First-principles data

Formula	Symmetry	Method	E − E(Cmme) [meV per atom]
ordered W0.5Mo0.5	No. 166	MACE-MPA-0 (machine-learned potential)	393.0